Simulation summary

crystal, system, functional, a [Å], lattice parameter c [Å], average distance from the impurity site to the 4 nearest atoms [Å], ΔV/V (per-atom volumes) [%]
chalcopyrite silver aluminum sulfide, "Cu_Ag defect, substitution level 1/8", DFT (PBEsol), 5.574, 10.47, 2.333, -1.695